Crystal	Space group	Case	Functional	Result
rhombohedral CsLiO₈BrCl	No. 160	-	GGA-PBEsol	median ħω of optical transitions 10.23 eV
orthorhombic Mg₂Cd₂S₃Se	No. 25	-	GGA-PBEsol	median ħω of optical transitions 5.873 eV
Zn3CrO6	R3	-	GGA-PBEsol	median ħω of optical transitions 2.582 eV
LiBa4Ta3O12	Im-3m	-	GGA-PBEsol	median ħω of optical transitions 7.865 eV; Poisson's ratio (Voigt–Reuss–Hill average) 0.236; longitudinal sound velocity v_l (polycrystalline) 5.706 km s⁻¹; transverse acoustic velocity v_T in polycrystalline form 3.355 km s⁻¹; Debye temperature from elastic constants 463.4 K
Rb2GeClBr3	Immm	on the lattice of Cs2GeClBr3	r²SCAN	median ħω of optical transitions 5.417 eV
rhombohedral cadmium oxide CdO	No. 160	-	AK13	median ħω of optical transitions 5.881 eV
orthorhombic Al₄CO₄	No. 36	uniaxial [100] strain of +1%, laterally clamped	v2-sregTM	median ħω of optical transitions 9.026 eV
tetragonal CaSiN₂	No. 129	-	GGA-PBEsol	median ħω of optical transitions 7.310 eV
Si3GeC6	Cm	-	mTASK	median ħω of optical transitions 8.265 eV
Na4Y2ScInS8	C2/m	+3% biaxial strain in the (100) plane	GGA-PBEsol	median ħω of optical transitions 5.318 eV; energy relative to the unstrained structure 11.29 meV atom⁻¹; half-trace of the in-plane stress tensor (compression negative) 2.758 GPa
trigonal Cd₂Mg₂Se₃Te	No. 156	-	r²SCAN	median ħω of optical transitions 5.692 eV
tetragonal NaLiRaSnSe₄	No. 82	-	GGA-PBEsol	median ħω of optical transitions 4.962 eV
orthorhombic CoPS	No. 29	-	GGA-PBEsol	median ħω of optical transitions 3.104 eV
monoclinic SbAlO₃	No. 8	cell parameters taken from SbGaO₃	GGA-PBEsol	median ħω of optical transitions 6.497 eV
LuAlB2O6	R-3	+2.4% biaxial strain in the (0001) plane	r²SCAN	median ħω of optical transitions 12.03 eV; energy relative to the unstrained structure 13.73 meV atom⁻¹; half-trace of the in-plane stress tensor (compression negative) 9.997 GPa
In2Ge2O5	P-3m1	-	SG4	median ħω of optical transitions 3.811 eV
monoclinic Al₃BNP₃	No. 8	biaxial ε_∥ = -2%, (010) plane	r²SCAN	median ħω of optical transitions 5.435 eV; energy relative to the unstrained structure 10.68 meV atom⁻¹; half-trace of the in-plane stress tensor (compression negative) -5.518 GPa
orthorhombic InAl₃As₃P	No. 38	-	revTPSS	median ħω of optical transitions 4.342 eV
fergusonite LuNbO4	C2/c	-	GGA-PBEsol	median ħω of optical transitions 8.116 eV
tetragonal cadmium gallium telluride CdGa₂Te₄	No. 111	-	GGA-PBEsol	median ħω of optical transitions 3.490 eV
orthorhombic lead gallium tantalum oxide Pb₄GaTaO₈	No. 65	cell parameters taken from Ba₄GaTaO₈	GGA-PBEsol	median ħω of optical transitions 5.104 eV
triclinic MgLiCuSnSTe₃	No. 1	-	r²SCAN	median ħω of optical transitions 4.153 eV
PbMg2Cl6	P-31m	+1.12% shear strain between [1-100] and [11-20]	BEEF-vdW	median ħω of optical transitions 9.009 eV; energy relative to the unstrained structure 0.162 meV atom⁻¹; shear stress τ 0.181 GPa
tetragonal calcium hydride CaH₂	No. 136	-	HSE06+BSE	median ħω of optical transitions 4.581 eV